DFT results

PdCoO2/Si(110) Schottky contact by r²SCAN with HSE06 band edges (remark: this method failed a lab check: a barrier's change between two nitrides or other such compounds on Si or Ge) => electron barrier -0.0458 eV, hole barrier 1.16 eV
BaMoO3(100)/MgS(100) interface by r²SCAN+rVV10 with HSE06 band edges (remark: this method failed a lab check: a barrier's change between two metals on one substrate) => electron barrier 1.85 eV, hole barrier 1.98 eV
Mo3Ga(110)/Pb3O4(100) interface by r²SCAN+rVV10 with HSE06 band edges (remark: this method failed a lab check: a barrier's change between two metals on one substrate) => electron barrier -0.00239 eV, hole barrier 1.74 eV
Rh2P(111)/YF3(101) interface by r²SCAN+rVV10 with HSE06 band edges (remark: this method failed a lab check: a barrier's change between two metals on one substrate) => electron barrier 3.65 eV, hole barrier 6.67 eV
P63/mmc Mg(0001) on I-42m Cu2CdGeSe4(001) by r²SCAN+rVV10 with HSE06 band edges (remark: this method failed a lab check: a barrier's change between two metals on one substrate) => electron barrier 0.328 eV, hole barrier 0.500 eV
Mg(0001) in contact with fluorite-structured SrF2(111) by r²SCAN+rVV10 with HSE06 band edges => electron barrier 2.16 eV
P42/mnm TaO2(100) on R-3c Al2O3(0001) by r²SCAN+rVV10 with HSE06 band edges (remark: this method failed a lab check: a barrier's change between two metals on one substrate) => electron barrier 5.82 eV, hole barrier 2.38 eV
LaGa2(10-12)/ZnSnSb2(100) interface, coincidence cell 2 by r²SCAN+rVV10 with HSE06 band edges (remark: this method failed a lab check: a barrier's change between two metals on one substrate) => electron barrier 0.459 eV, hole barrier -0.0969 eV
Sm on GaSb(001) by r²SCAN with HSE06 band edges (remark: this method failed a lab check: a barrier's change between two contacts on one III–V crystal; this method failed a lab check: a barrier's change between two nitrides or other such compounds on Si or Ge; 4f levels left out) => electron barrier 0.0418 eV, hole barrier 0.496 eV
1L-PtSe2 in contact with RuO2(110) by r²SCAN+rVV10 with HSE06 band edges (remark: this method failed a lab check: a barrier's change between two contacts, against spectra) => electron barrier 1.17 eV, hole barrier 0.575 eV
Ca(100)/InNbO4(110) interface by r²SCAN+rVV10 with HSE06 band edges (remark: this method failed a lab check: a barrier's change between two metals on one substrate) => electron barrier 0.404 eV, hole barrier 4.47 eV
TiAlN2(001) [rock salt (100)]/TeO2(101) interface by r²SCAN+rVV10 with HSE06 band edges (remark: this method failed a lab check: a barrier's change between two metals on one substrate) => electron barrier 0.727 eV, hole barrier 3.40 eV
amorphous Hf0.8Zr0.2O2 on 4H-SiC by r²SCAN with hybrid band edges (remark: a learned potential made the glass; this method failed a lab check: barrier for electrons) => electron barrier 0.917 eV
Ni(111) on LaInO3(100) (orthorhombic perovskite structure) by r²SCAN+rVV10 with HSE06 band edges => electron barrier 1.64 eV
V(110)/Ba2SnO4(001) interface, coincidence cell 2 by r²SCAN+rVV10 with HSE06 band edges (remark: this method failed a lab check: a barrier's change between two metals on one substrate) => electron barrier 0.358 eV, hole barrier 4.06 eV
Mg(0001)/RbI(100) interface, coincidence cell 2 by r²SCAN+rVV10 with HSE06 band edges (remark: this method failed a lab check: a barrier's change between two metals on one substrate) => electron barrier 1.90 eV, hole barrier 2.71 eV